Computed values

DFT-r2SCAN gives Mn substituting for Sc at the coincidence interface of Al3Sc(111) with Ru(0001) (substituting on the most open Sc site, one solute atom per 0.87 nm², matched at 3:13 surface cells, rotated by 16.1°, Ru strained by 2.7% and 2.7%) (remark: not checked against measurements; an idealized interface, with no sites tried inside the Ru) a segregation energy from a substitutional site in bulk Al3Sc (negative if bound) of -0.16 eV.

DFT-r2SCAN predicts that Ta substituting for Sc at the Σ5 (310)[001] symmetric tilt grain boundary in L12 Al3Sc (substituting for Sc 0.4 Å from the boundary plane, one solute atom per 1.06 nm²) (remark: not checked against measurements) has a segregation energy from a substitutional site in bulk Al3Sc (negative if bound) of 0.25 eV.